Ca$_3$Ga$_2$P$_4$ (space group C2/c, No. 15) by hybrid DFT (HSE06) => calculated min. direct gap 1.79 eV